Computed values

Task: estimate the r2SCAN result for Y$_3$GaS$_6$ (space group R3).
Answer: ρ 3.75 g/cm³, signed distance to the hull of all other phases (positive above) 130 meV/atom and cohesive energy 5.18 eV per atom

Task: estimate the r2SCAN+rVV10 result for germanium(IV) sulfate (space group C2/c).
Answer: ρ 3.11 g/cm³, signed distance to the hull of all other phases (positive above) 67 meV/atom and cohesive energy 4.37 eV per atom
Experiment gives Ge(SO4)2 (phase not stated) a density of 3.92 g/cm³.

Task: estimate the r2SCAN result for Zr3Ru4In (space group R-3m).
Answer: ρ 9.67 g/cm³, signed distance to the hull of all other phases (positive above) -47 meV/atom, cohesive energy 6.20 eV per atom and DOS at E$_F$ 0.45 per eV per atom

Q: What does r2SCAN give for Cd2Ge2As3P (space group C2)?
A: The ρ is 5.30 g/cm³, the signed distance to the hull of all other phases (positive above) is 2 meV/atom and the cohesive energy is 2.89 eV per atom.

Q: What does r2SCAN give for Ti$_3$Ge$_7$O$_{20}$ (space group Cmmm)?
A: The ρ is 5.55 g/cm³, the signed distance to the hull of all other phases (positive above) is 31 meV/atom and the cohesive energy is 5.48 eV per atom.

Q: What does r2SCAN+rVV10 give for ordered Mg$_{0.8}$Hg$_{0.2}$S (space group R3m)?
A: The ρ is 3.29 g/cm³, the signed distance to the hull of all other phases (positive above) is 61 meV/atom and the cohesive energy is 3.69 eV per atom.

Task: estimate the r2SCAN result for Tm$_3$Sb$_5$O$_{12}$ (space group I$\bar{4}$3m).
Answer: ρ 7.15 g/cm³ and signed distance to the hull of all other phases (positive above) -41 meV/atom

Task: estimate the r2SCAN+rVV10 result for Ba$_2$Ag$_5$Hg (space group Cmcm).
Answer: ρ 8.09 g/cm³, signed distance to the hull of all other phases (positive above) 26 meV/atom, cohesive energy 2.87 eV per atom and DOS at E$_F$ 0.35 per eV per atom

Q: What does rev-vdW-DF2 give for Mg$_2$Ga$_2$TeS$_4$ (space group P$\bar{3}$m1)?
A: The ρ is 3.66 g/cm³, the signed distance to the hull of all other phases (positive above) is 112 meV/atom and the DOS at E$_F$ is 0.13 per eV per atom.

Task: estimate the r2SCAN result for CaScPt$_2$ (space group P4/mmm).
Answer: ρ 10.23 g/cm³, signed distance to the hull of all other phases (positive above) -1 meV/atom, cohesive energy 5.52 eV per atom and DOS at E$_F$ 0.44 per eV per atom

Task: estimate the r2SCAN result for orthorhombic scandium tungstate.
Answer: ρ 4.43 g/cm³, signed distance to the hull of all other phases (positive above) -8 meV/atom and cohesive energy 6.68 eV per atom
In experiments on Sc2W3O12 (Pbcn), the density is 4440 kg/m³.

Q: What does r2SCAN give for Ag4SiO4 (space group P42/n)?
A: The ρ is 6.64 g/cm³, the signed distance to the hull of all other phases (positive above) is -9 meV/atom and the cohesive energy is 4.16 eV per atom.

Q: What does r2SCAN+rVV10 give for Ag$_3$TaTe$_4$ (space group P$\bar{4}$3m)?
A: The ρ is 6.57 g/cm³, the signed distance to the hull of all other phases (positive above) is 0 meV/atom and the cohesive energy is 3.70 eV per atom.

Task: estimate the r2SCAN+U result for lithium cobalt phosphate (space group Cc).
Answer: ρ 3.18 g/cm³ and signed distance to the hull of all other phases (positive above) 6 meV/atom

Task: estimate the r2SCAN+rVV10 result for ordered Zr$_{0.5}$Ti$_{0.5}$Te$_2$ (space group P2/m).
Answer: ρ 6.18 g/cm³, signed distance to the hull of all other phases (positive above) 15 meV/atom, cohesive energy 4.41 eV per atom and DOS at E$_F$ 0.33 per eV per atom

Q: What does r2SCANh give for BaErAl$_3$SiO$_3$N$_4$ (space group P6$_3$mc)?
A: The ρ is 5.35 g/cm³ and the signed distance to the hull of all other phases (positive above) is 19 meV/atom.

Q: What does r2SCAN give for WCo$_7$ (space group P$\bar{6}$m2)?
A: The ρ is 11.17 g/cm³, the signed distance to the hull of all other phases (positive above) is 161 meV/atom, the cohesive energy is 4.97 eV per atom and the DOS at E$_F$ is 0.96 per eV per atom.

Q: What does r2SCAN+rVV10 give for Cu2InGaTe4 (space group I-4)?
A: The ρ is 6.02 g/cm³, the signed distance to the hull of all other phases (positive above) is 4 meV/atom and the cohesive energy is 3.32 eV per atom.

Task: estimate the r2SCAN result for SrGeO3 (space group Pm-3m).
Answer: ρ 6.27 g/cm³, signed distance to the hull of all other phases (positive above) 77 meV/atom and cohesive energy 5.25 eV per atom
Experimentally, SrGeO3 (triclinic, P-1) has a density of 4.47 g/cm³ (direct density measurement).

Task: estimate the r2SCAN+rVV10 result for tin niobate (space group C2/c).
Answer: ρ 5.75 g/cm³, signed distance to the hull of all other phases (positive above) -32 meV/atom and cohesive energy 6.43 eV per atom

Q: What does r2SCAN+U give for Fe$_{11}$O$_{12}$ (space group P$\bar{1}$)?
A: The ρ is 5.63 g/cm³ and the signed distance to the hull of all other phases (positive above) is 40 meV/atom.

Q: What does r2SCAN give for CuRh$_2$Te$_4$ (space group Fd$\bar{3}$m)?
A: The ρ is 7.73 g/cm³, the signed distance to the hull of all other phases (positive above) is 1 meV/atom, the cohesive energy is 3.81 eV per atom and the DOS at E$_F$ is 0.46 per eV per atom.

Task: estimate the r2SCAN+rVV10 result for Cu$_2$CdGeTe$_2$S$_2$ (space group C2).
Answer: ρ 5.57 g/cm³, signed distance to the hull of all other phases (positive above) 39 meV/atom and cohesive energy 3.43 eV per atom

Task: estimate the LDA result for K$_3$In$_4$Bi$_4$ (space group I4/mmm).
Answer: ρ 6.16 g/cm³, signed distance to the hull of all other phases (positive above) 26 meV/atom and DOS at E$_F$ 0.28 per eV per atom

Task: estimate the rev-vdW-DF2 result for KRuAs (space group P4/nmm).
Answer: ρ 5.19 g/cm³ and DOS at E$_F$ 0.251 per eV per atom

Task: estimate the r2SCAN result for ordered Hg$_{0.2}$Cd$_{0.8}$Te (space group R3m).
Answer: ρ 6.06 g/cm³, signed distance to the hull of all other phases (positive above) 2 meV/atom and cohesive energy 2.10 eV per atom

Q: What does r2SCAN give for Zr6PdZn (space group Pm-3)?
A: The ρ is 7.26 g/cm³, the signed distance to the hull of all other phases (positive above) is 66 meV/atom, the cohesive energy is 5.17 eV per atom and the DOS at E$_F$ is 1.27 per eV per atom.

Task: estimate the r2SCAN+U result for TiV15O24 (space group P1).
Answer: ρ 4.88 g/cm³ and signed distance to the hull of all other phases (positive above) 6 meV/atom

Task: estimate the r2SCAN+rVV10 result for Cu$_2$HgSiTe$_2$Se$_2$ (space group Fmm2).
Answer: ρ 6.41 g/cm³, signed distance to the hull of all other phases (positive above) 36 meV/atom and cohesive energy 3.23 eV per atom

Q: What does r2SCAN+U give for NbV3O8 (space group Amm2)?
A: The ρ is 4.92 g/cm³ and the signed distance to the hull of all other phases (positive above) is 7 meV/atom.

Q: What does r2SCAN give for Ba$_3$CrN$_3$ (space group P6$_3$/m)?
A: The ρ is 5.11 g/cm³, the signed distance to the hull of all other phases (positive above) is -44 meV/atom and the cohesive energy is 4.36 eV per atom.

Task: estimate the r2SCAN result for GeSe2 (space group Fd-3m).
Answer: ρ 5.52 g/cm³, signed distance to the hull of all other phases (positive above) 183 meV/atom and cohesive energy 3.11 eV per atom
As measured, GeSe2 (amorphous) has a density of 4.16 g/cm³ (293 K). As measured, GeSe2 (phase not stated) has a cohesive energy of 3.14 eV per atom (heats of formation).